DFT results

With hybrid DFT (HSE06), we obtain for PdCuO2 (space group R-3m) a volume of 11.1 Å³ per atom.